DFT results

Crystal, Symmetry, System, Method, E_vac − E_VBM [eV]
La5Si3N9, Cmce, "(110) surface, ending in half a plane of La4N4 over La, from the bulk band edges", HSE06, 2.92
MgZnSe₂, No. 8, "(010) surface plane, outermost layer MgZnSe₂, subsurface MgZnSe₂, from the bulk band edges", HSE06, 6.57
pseudowollastonite (CaSiO₃), No. 15, "(112) surface plane, outermost layer O (out of SiO₄), subsurface Ca (out of CaSi), O, half a plane of Ca₂Si₂O₄, O, O, Si (out of CaSi), CaO₂, SiO₃ (out of SiO₄) and Ca₂SiO₂, from the bulk band edges", r2SCAN, 7.49
monoclinic Ba₂BiSbO₆, -, "(201̄) surface plane, outermost layer half a plane of Bi, subsurface BaO₂, from the bulk band edges", r2SCAN, 3.49
ZnBeSe₂, No. 33, "(110) surface plane, outermost layer Se, subsurface Be, from the bulk band edges", r2SCAN, 6.02
Na2BaAl4Si4O16, Iba2, "(100) surface, ending in O (out of AlO3) over Si, AlO2 (out of AlO3) and 2 O, from the bulk band edges", HSE06, 9.25
Dion–Jacobson layered perovskite CsBiNb₂O₇, -, "(210) surface plane, outermost layer O, subsurface O, O, Nb and CsBiO, from the bulk band edges", HSE06, 7.79
TaPtAl, F-43m, "(100) surface, ending in Pt over TaAl, from the bulk band edges", r2SCAN, 5.37
TiVO₄, No. 8, "(010) surface plane, outermost layer TiVO₄, subsurface TiVO₄, from the bulk band edges", HSE06, 6.95
FeVMoO₇, No. 2, "(101) surface plane, outermost layer O (out of FeO₂), subsurface Mo, 2 O, O, FeO (out of FeO₂) and 2 O, from the bulk band edges", HSE06, 9.59
calcite-type FeBO₃, No. 167, "(011̄2) surface plane, outermost layer half a plane of BO, subsurface O, from the bulk band edges", HSE06, 9.06
Sr₃PdIrO₆, No. 15, "(111) surface plane, outermost layer Sr, subsurface Sr and 2 O, from the bulk band edges", r2SCAN, 2.29
Ca₃MoO₆, No. 148, "(112̄0) surface plane, outermost layer O (out of CaO₂), subsurface 2 Ca, from the bulk band edges", HSE06, 5.81
CsPO2S, P-1, "(001) surface, ending in S over Cs, from the bulk band edges", r2SCAN+rVV10, 5.80
Ir₂S₃, No. 60, "(100) surface plane, outermost layer S, subsurface Ir, from the bulk band edges", HSE06, 5.59
Ca(N₃)₂, No. 70, "(011) surface plane, outermost layer N, subsurface N, N and Ca, from the bulk band edges", HSE06, 7.33